DFT results

Compound & Space group & System & Method & Result \\
\hline
AlSbO4 & I-4 & - & PBEsol & C$_{33}$ 31.93 GPa; C$_{44}$ 10.33 GPa; longitudinal wave velocity of the polycrystalline aggregate 3.290 km/s; speed of sound (shear waves, polycrystal) 1.973 km/s; Debye temperature from elastic constants 243.0 K \\
Sc$_3$Hf$_2$AlRh$_6$ & Immm, No. 71 & (010)-plane biaxial strain: -3.6%, cell clamped out of plane & r2SCAN & lowest Γ-point phonon frequency excluding acoustic modes (imaginary reported as negative) 100.3 cm⁻¹ \\
HfSSe & P3m1, No. 156 & biaxially strained by -1% in the (0001) plane & HSE06+D3(BJ) & volume 22.1 Å³/atom \\
Ba$_4$CuPdO$_6$ & C2/m, No. 12 & - & r2SCAN+rVV10 & calculated VBM–CBM gap 0.00 eV \\